ZnMnSr2O2S2 (Cm, No. 8) | r2SCAN+rVV10 | largest spin moment on one atom: 3.886 μB